When Pca2_1 ZrO₂:Mg with 3.12% Mg on the cation sublattice and 1.56% compensating plus 1.56% uncompensated V_O on the O sublattice (fully relaxed Zr₃₁MgO₆₂ supercell, one special quasi-random structure) is calculated with r2SCAN+rVV10, the density is 5.902 g/cm³ and the effective polar phonon frequency is 303 cm-1.